1. Ga4AlBAs6 [P3m1]: PBEsol energy of formation -0.18 eV per atom
2. InAl2NP2 [I-4m2]: PET-OMAD-S (machine-learned potential) energy of formation -0.47 eV per atom